Calculated properties

rev-vdW-DF2 gives the transfer of one hydrogen atom from CH3OH* to the surface, leaving CH3O*, on Ir(211) initially covered with 1.6 EtCp groups/nm² (1.82 nm² cell) (remark: this method missed its lab check on clean surfaces' barriers; any barrier to entering the layer is left out) an energy of the transition state relative to the gas-phase reactant of -0.38 eV.

a mean-field microkinetic model on optB88-vdW//rev-vdW-DF2 (worse than guessing on published processes) predicts that thermal ALD of ZrSi2 on Si-terminated ZrSi2(021) (axes c < a < b) from Zr(CH3O)(MeCp)2(CH3), then SiH3CH3 (doses: 10 Pa for 2 s then 100 Pa for 10 s, with 5 s purges) (remark: this model missed its lab check; the model has no sink for the precursor's carbon, so any that stays limits growth; no growth of ZrSi2, with solid SiC favoured; that may be false, as this functional puts deposition too far uphill) has a net Si growth per cycle (100 °C) of 0.00 atoms/nm², a net Zr growth per cycle (100 °C) of 0.00 atoms/nm², a net Si growth per cycle (200 °C) of 0.00 atoms/nm², a net Zr growth per cycle (200 °C) of 0.00 atoms/nm², a net Si growth per cycle (300 °C) of 0.00 atoms/nm² and a net Zr growth per cycle (300 °C) of 0.00 atoms/nm².

HSE06 on r2SCAN+rVV10 geometries predicts that wurtzite AlN with Mg and Hf substituting for 25% and 25% of all cations, respectively, and occupying entire [0001] cation columns (stress-free, Al24Mg12Hf12N48 cell, lowest unconstrained path found for polarization reversal in 48 formula units) (remark: not checked against measurements) has a switching barrier of 44.5 meV per formula unit.

r2SCAN+rVV10 predicts that wurtzite AlN with Ca on 16.7% of the cation sites and Zr on 16.7% of the cation sites ((0001) film at +1% biaxial strain, one quasi-random Al32Ca8Zr8N48 cell, uniform polarization reversal through the layered hexagonal structure) has a volume per cation site (at the transition state) of 22.33 Å³, a c/a ratio (at the transition state) of 1.386 and a calculated band gap (at the transition state) of 0.97 eV.

RPBE ΔSCF on r2SCAN+rVV10 geometries gives an O atom (bonded to W, and to Rh of the surface) of intact adsorbed WOCl4 on bare Rh(111) surface (coverage 1.01 per nm²) (remark: its lab check passed, but had no case like this; partly dissociated, with a bond stretched by over 18%; at best metastable, as a reacted form is lower) a core-level O 1s binding energy (from the Fermi level, calibrated to one measured line) of 530.55 eV.

rev-vdW-DF2 gives the surface reaction SiHI_ads → SiI_ads + H_ads on Ti5Si3(0001), Si/Ti termination (remark: the program warned about an electronic state) a Si-H distance in the transition state (breaking bond) of 2.91 Å, a magnitude of the transition state's imaginary frequency (rigid slab) of 369 cm-1, a net Bader charge on the adsorbate in the transition state of -1.44 e and a zero-point correction to the forward barrier of -0.05 eV.

r2SCAN on r2SCAN+rVV10 geometries predicts that a C atom (in C2H5; bonded to 2 H and C, and to Si of the surface) of reacted AlEt3 (split into C4H10AlCl (with Cl from the slab, with no bond to the surface) and C2H5 (on Si)) on Cl-terminated Si0.5Ge0.5(100)-(2×1) (one Cl per dimer atom) (coverage 0.82 per nm²) (remark: one random arrangement of the alloy; other products may be lower) has a Bader charge of C (ground state) of -0.71 e, a Bader charge of C (with the core hole, counting its charge) of -1.43 e and an adsorbate's gain of Bader electrons with the core hole (which overstates the charge transfer) of 0.31.

HSE06 gives a nearest-neighbor Sc_Hf–V_O pair in orthorhombic hafnium oxide [Pca2_1, orthorhombic] (charge +2, spin 1/2, on the O site with 3 Hf at a mean 2.10 Å, about C1 symmetry, nucleus: O with 2 Hf at 2.06 to 2.18 Å and 1 Sc at 2.09 Å, 2.73 Å from the atom with the most spin) (remark: the electron may be partly the host's own; the sign means little, as η is near 1) a quadrupole coupling eQVzz/h of ¹⁷O of -1.15 MHz and a field-gradient asymmetry η of 0.98.

GGA-PBEsol gives rutile TiO2 codoped with 3 P_Ti and 1 Li_Ti per 16 f.u. (lowest arrangement found, stress-free, space group P1) (remark: not checked against measurements; the rutile cell can't hold a distortion that may lower it) a calculated band gap of 2.32 eV.

DD-RSH-CAM gives Si_N in monoclinic Al7 B1 N8 [Cm, monoclinic] (an ordered alloy, on the 2a site with 1 B + 3 Al neighbours at a mean 1.83 Å) (remark: a charge may not be stable; this method missed its lab check) a transition level above valence band (+4/+3) of 2.65 eV and a transition level below conduction band (+4/+3) of 3.24 eV.

ωB97M-V//r2SCAN+rVV10 gives ZnEt2 adsorbed on amorphous Ta2O5 with 4.7 OH per nm² (coverage 0.79 per nm², intact) (remark: not checked against measurements; one small patch, and a learned potential made the glass; the surface is metastable, as it has a lower form) an adsorption energy (negative if bound) of -1.00 eV.

LAK on r2SCAN geometries predicts that an H atom (of a hydroxyl; nearest O at 1.009 and 1.60 Å; its O has Ga at 1.87 Å (which has 4 O), Ga at 1.91 Å (4 O)) at interstitial H (charge +1; as a hydroxyl; nearest metals Ga at 2.4 Å, Ga at 2.5 Å, Ga at 2.5 Å, Zn at 3.0 Å and Ga at 3.1 Å) in amorphous gallium-zinc oxide (5:1 Ga:Zn) (remark: such values missed their lab check, which had only other elements; a learned potential made the glass) has a quadrupole coupling C_Q of ²H of 0.169 MHz and a field-gradient asymmetry η of 0.08.

HSE06 gives extra O atom at an interstitial site near the amorphous Al2O3/amorphous In3GaZn2O8 interface (5.6 Å into the amorphous Al2O3 from interface 1, bonded to 1 Al + 1 O at charge 0, bonded to 3 Al at charge -2) (remark: one site in one model; this method missed its lab check; includes rebonding) a mass-weighted displacement ΔQ between the charge states (0/-2) of 11.7 amu^½ Å.

HISS gives interstitial Ta in zinc-blende GaAs [F-43m] (net spin 2 μB at charge +1 and 1 μB at charge 0) (remark: such values missed their lab check) an emission width at 0 K (hole capture at charge 0) of 0.13 eV.

LAK on r2SCAN geometries predicts that a Zn atom (bonded to 4 O at 1.96 to 2.10 Å) in a-InGaZnO (In:Ga:Zn = 2:1:2) (defect-free, quenched sample 5) (remark: such values missed their lab check; a learned potential made the glass) has a quadrupole coupling C_Q of ⁶⁷Zn of -20.8 MHz.

r2SCAN ΔSCF on r2SCAN+rVV10 geometries gives an F atom (bonded to Ta; one of 3 alike) of intact adsorbed TaF5 on pristine NiAl (110) facet (coverage 1.08 per nm²) (remark: not checked against measurements) a core-level F 1s binding-energy shift (relative to F bonded to Ta in gaseous TaF5, a mean over 5 such atoms, after adding the adsorbate-free surface's work function) of -3.38 eV, an initial-state part of the F 1s shift (relative to F bonded to Ta in gaseous TaF5, a mean over 5 such atoms, after adding the adsorbate-free surface's work function) of -0.66 eV and a final-state (screening) part of the F 1s shift (relative to F bonded to Ta in gaseous TaF5, a mean over 5 such atoms, after adding the adsorbate-free surface's work function) of -2.72 eV.

r2SCAN+rVV10 gives the reaction O-GaEt2* + H2O2 → O-GaEt(OOH)* + C2H6 (co-reactant's ligand exchange; following O-H* + GaEt3 → O-GaEt2* + C2H6; the grafted Ga is bonded to one O and one OH of the surface) on OH-terminated α-cristobalite SiO2(101) with 4.9 OH nm⁻² as single silanols (1.63 nm² cell) a zero-point correction to the activation barrier (from the adsorbed state) of -0.15 eV, a zero-point correction to the transition-state energy (relative to the separated reactants) of -0.10 eV and a zero-point correction to the reaction energy (from the separated reactants to the separated products) of 0.02 eV.

DD-PBE0 on HSE06 geometries predicts that a nearest-neighbor As_Si–B_C pair in 4H-silicon carbide (4H polytype, charge +1, spin 1/2, on the quasi-cubic site of C and the quasi-cubic site of Si, about C1 symmetry, nucleus: As with 3 C at 1.93 Å and 1 B at 1.94 Å, part of the defect, 1.94 Å from the atom with the most spin) (remark: probably depends on the cell's size; the isotropic part lacks core polarization) has an isotropic ⁷⁵As hyperfine coupling a of -39.9 MHz and an axial ⁷⁵As hyperfine coupling b (A∥ = a + 2b) of -1.29 MHz.

a mean-field microkinetic model on RPBE//rev-vdW-DF2 (worse than guessing on published processes) gives thermal ALD of TiSi2 on Si/Ti-terminated C54-TiSi2(131) (axes a < b < c) from TiI4, then SiH3Cl (doses: 10 Pa for 2 s then 100 Pa for 10 s, with 5 s purges) (remark: this model missed its lab check; some by-products' volatility is assumed; saturation is unsure, as dense layers rebuild the surface; no growth of TiSi2; that may be false, as this functional puts deposition too far uphill) a net Si growth per cycle (100 °C) of 0.00 atoms/nm², a net Ti growth per cycle (100 °C) of 0.00 atoms/nm², a net Si growth per cycle (200 °C) of 0.00 atoms/nm² and a net Ti growth per cycle (200 °C) of 0.00 atoms/nm².

HSE06 gives an N atom (bonded to 3 Si at 1.65 to 1.78 Å; 2.8 Å from the defect's centre; 3.7 Å into the amorphous Si3N4 from the other interface) at an N vacancy (charge +1; 4.3 Å into the amorphous Si3N4 from the interface) in a stack of Si(001) with an overlayer of Si3N4 (remark: one small model of the interface) an intrinsic-atomic-orbital (IAO) charge of N (ground state) of -1.07 e.

PBEsol on rescaled r2SCAN geometries gives Ar trapped at a vacancy of Rh in RhSi [Pnma] (remark: not checked against measurements; the small cell strains the interstitial, raising its energy) a log10 of the vacancies per host atom needed to trap half of the Ar (100 °C) of -49.1, a log10 of the vacancies per host atom needed to trap half of the Ar (400 °C) of -27.4 and a log10 of the vacancies per host atom needed to trap half of the Ar (800 °C) of -17.3.

vdW-DF2 gives HBr on clean Cu(110) (coverage 0.93 per nm², reacted: split into Br (on Cu) and H (on Cu), 1 Br-H bond opened) a shortest bond from adsorbate Br to surface Cu of 2.48 Å.

r²SCAN gives an O atom (bonded to 4 In; 3.10 Å from the defect) at interstitial H (charge +1; as a hydroxyl; nearest metals In at 2.6 Å, In at 2.6 Å, In at 2.6 Å, In at 2.7 Å and In at 2.8 Å) in amorphous In2O3 (remark: not checked against measurements; a learned potential made the glass; without the cell's charged background, about 0.2 eV higher per unit of positive charge; with the core hole its sign may differ) an initial-state O 1s binding-energy shift (relative to its element's mean in the defect-free film) of 0.27 eV and an initial-state O 1s binding-energy shift (relative to the same atom without the defect) of 0.29 eV.

r²SCAN predicts that an O atom (bonded to 2 In and 1 Zn; to 2 In and 2 Zn without the defect; 3.13 Å from the defect) at an O vacancy holding one H (charge +1; as H on metal; the missing O was bonded to 3 In; nearest metals In at 1.7 Å, In at 2.0 Å, In at 3.3 Å, Zn at 3.5 Å and In at 3.6 Å) in amorphous indium-zinc oxide (2:1 In:Zn) (remark: such values missed their lab check; a learned potential made the glass; includes a lasting rearrangement of the glass) has a quadrupole coupling C_Q of ¹⁷O of 3.84 MHz and a field-gradient asymmetry η of 0.21.

transition-state theory on HSE06-D3(BJ)//r2SCAN+rVV10 gives the reaction O-H* + SiCl4 → O-SiCl3* + HCl (first ligand exchange) on β-Ga2O3(010) slab hydroxylated with 5.8 terminal and 5.8 bridging OH per nm² (1.37 nm² cell) (remark: r2SCAN+rVV10 missed its lab check on barriers; a higher saddle may lie on the way; other bonds change too) a log10 of the rate constant of crossing the barrier in s⁻¹ (from the adsorbed state, 100 °C) of 2.9, a log10 of the rate constant of crossing the barrier in s⁻¹ (from the adsorbed state, 200 °C) of 5.5, a log10 of the rate constant of crossing the barrier in s⁻¹ (from the adsorbed state, 300 °C) of 7.2 and a log10 of the rate constant of crossing the barrier in s⁻¹ (from the adsorbed state, 400 °C) of 8.3.

harmonic transition-state theory on rev-vdW-DF2 predicts that the reaction Ru(cod)(CO)3* → Ru(cod)(CO)2* + CO* on Ru(0001) precovered with 7.5 O per nm² (1.59 nm² cell, cod: 1,5-cyclooctadiene) (remark: this method missed its lab check on clean surfaces' barriers; the barrier may be far too high, as the path may not begin at the reactant's lowest pose; may be too fast, as any rise to the separated fragments isn't counted) has a log10 of the reaction probability per collision from the gas (300 °C, if the layer doesn't block it) of 0.0.

LC-ωPBE-D3(BJ)/SMD//B3LYP-D4 gives Si–O bond cleavage in Si(OSiH3)2F-OSiH3 (a cluster model of SiO2) by F⁻ in aqueous solution (3 further explicit waters, etchant at 1 mol/L, associative path) (remark: this method missed its lab check; the change with temperature is unreliable; rough, as its top isn't a saddle) a log10 of the Eyring rate per bond in s⁻¹ (80 °C, 1 mol/L of etchant) of -1.2.

harmonic transition-state theory on r2SCAN+rVV10//rev-vdW-DF2 predicts that the reaction SiH3N(CH3)2* → SiH2N(CH3)2* + H* on Ni/Si-terminated NiSi(111) precovered with 1.9 (Cp) per nm² (1.54 nm² cell) (remark: the same calculation in rev-vdW-DF2 missed its lab check on clean surfaces' barriers; the saddle has no imaginary mode on a rigid slab; any barrier to entering the layer is left out; the saddle is mainly another motion than the bond's breaking; may be too fast, as any rise to the separated fragments isn't counted) has a log10 of the reaction probability per collision from the gas (300 °C, if the layer doesn't block it) of -0.2.

r2SCAN+rVV10 gives the reaction Hf* + F* + HNMe2(g) → Hf(NMe2)* + HF(g) at a top Hf atom (originally bonded to 6 F) on HfF4(-111) (1.78 nm² cell) (remark: not checked against measurements) a reaction energy of the ligand's uptake of 0.74 eV.

r²SCAN gives Si at the Σ17 (530)[001] symmetric tilt grain boundary in bcc W (one solute atom per 0.88 nm²) (remark: this method missed its lab check) a segregation energy from a substitutional site in bulk W (negative if bound) (most stable site) of -1.32 eV.

HISS predicts that H interstitial adjacent to the Ga-terminated GaAs(001)/HfO2 interface (0.1 Å into the GaAs from interface 2, the lower cation-terminated (001) face of GaAs against HfO2, bonded to 1 O at charge +1, bonded to 1 Ga + 1 Hf at charge -1, Fermi level at the VBM of GaAs, against H2 molecules) (remark: one site in one model; the H stays a proton, with its electrons on the stack's own atoms; not checked against measurements) has a formation energy (charge 0) of 0.99 eV.

HSE06 on r2SCAN geometries gives an In atom (bonded to 5 O; 3.18 Å from the defect) at interstitial H (charge -1; as a hydroxyl; nearest metals Zn at 2.5 Å, Zn at 2.6 Å, In at 2.7 Å, In at 2.8 Å and In at 3.1 Å) in a-InGaZnO (In:Ga:Zn = 1:3:6) (remark: such values missed their lab check, which had only other elements; a learned potential made the glass; metals trap two of the electrons, and in HSE06 such forms are almost never as stable as charge +1) a quadrupole coupling C_Q of ¹¹⁵In of 183 MHz.